Q: What does r2SCAN give for a Ga-on-Zn substitution in triclinic ZnCs2P2Se6 (P-1) (substituted fraction x = 1/4)?
A: The cell parameter a is 7.817 Å, the b-axis lattice constant is 7.833 Å, the c lattice constant is 12.86 Å, the avg. dopant–NN distance (4 neighbors) is 2.432 Å and the volume change per atom is 0.397 %.